First-principles data

SrAu2Al2, (100) film, about 9 Å thick (on the ordered crystal's own axes), with Ga for the outermost Al | HSE06 | calculated VBM–CBM gap: 0.00 eV
Ti2Se3 (10-11) [R-3c], d_slab = 7.8 Å | r²SCAN+SOC | calculated VBM–CBM gap: 0.30 eV
IrRhIn2 [Fm-3m] | HSE06 | calculated VBM–CBM gap: 0.00 eV
SnTi3 (010) [Cmcm], d_slab = 5.2 Å | HSE06 | calculated VBM–CBM gap: 0.00 eV
Al3Mn4Ta (110) [P4/mmm], d_slab = 8.5 Å | HISS | calculated VBM–CBM gap: 0.00 eV
Pd2RuHf3 [P4/mmm] | LDA | calculated VBM–CBM gap: 0.00 eV
Zr4Mg5 (100) [I4/mmm], d_slab = 9.8 Å | HSE06 | calculated VBM–CBM gap: 0.00 eV
Y4CoIrPd [P2/m] | PBEsol | calculated VBM–CBM gap: 0.00 eV
ordered Cs1.5K0.5AuP [Pm] | r²SCANh | calculated VBM–CBM gap: 1.47 eV
Ni3Ta2Ge (10-10) [P63/mmc], d_slab = 8.4 Å | HSE06 | calculated VBM–CBM gap: 0.00 eV
SrHgO2 [R-3m] | HSE06 | calculated VBM–CBM gap: 4.02 eV
CrFe3Sb4 [P-3m1], (10-10) surface, 3.4 Å film | HSEsol | calculated VBM–CBM gap: 0.00 eV
RuIrO4 [I41md], (110) surface, 11.2 Å film | HSEsol+SOC | calculated VBM–CBM gap: 0.00 eV
CuCo4, (110)-oriented film, t_film ≈ 12 Å, surface ∥ parent {210}_cubic, outermost Co → Ru | HSE06 | calculated VBM–CBM gap: 0.00 eV
NbLi3O4 [Pmn21] | r2SCAN | calculated VBM–CBM gap: 5.79 eV
AgMo6 [Fmmm] | PBEsol | calculated VBM–CBM gap: 0.00 eV
Li2RbF3 [I4/mmm] | GW (G0W0@r²SCAN) | calculated VBM–CBM gap: 11.15 eV
FrCsH2O2 [Cm] | HSE12s | calculated VBM–CBM gap: 4.95 eV
RhPd4Ni4 [I4/mmm], (110) surface, 5.6 Å film | r2SCAN | calculated VBM–CBM gap: 0.00 eV
Ag2Au5Pd2 (001) [C2/m], d_slab = 8.1 Å | rev-vdW-DF2 | calculated VBM–CBM gap: 0.00 eV
IrAsTe (001) [P21/c], d_slab = 12.4 Å | LAK | calculated VBM–CBM gap: 0.38 eV
NiI3 [P321] | PBEsol+DMFT | calculated VBM–CBM gap: 0.00 eV
AuBa2Sb (110) [Fm-3m], d_slab = 11.5 Å | GW (G0W0@PBEsol) | calculated VBM–CBM gap: 1.11 eV
ordered Hf2.5Zr0.5Fe4In [C2/m] | HSE06 | calculated VBM–CBM gap: 0.00 eV
Ni3Sc2Y, (110)-oriented film, about 9 Å thick, with titanium in place of the outermost scandium | HSE06 | calculated VBM–CBM gap: 0.00 eV
Cu5Ta, (101)-oriented film, thickness ≈ 10 Å, indexed as {301} in the underlying tetragonal cell, Pt substituted for the outermost Cu | HSE06 | calculated VBM–CBM gap: 0.00 eV
Hf3Zr3Zn2O2 [Cm] | HSE06 | calculated VBM–CBM gap: 0.00 eV
Sc4Ni5Zn [P4/mmm], (110) surface, 4.4 Å film | PBEsol | calculated VBM–CBM gap: 0.00 eV
Co3AuN [Pm-3m] | HSE06 | calculated VBM–CBM gap: 0.00 eV
Al3PtHf3Ge2 [P-62m] | HSE06 | calculated VBM–CBM gap: 0.00 eV
AcScTeO6 [P312], (11-20) surface, 5.4 Å film | EV93 | calculated VBM–CBM gap: 2.71 eV
PtNiAuGa [P4mm] | HSE06 | calculated VBM–CBM gap: 0.00 eV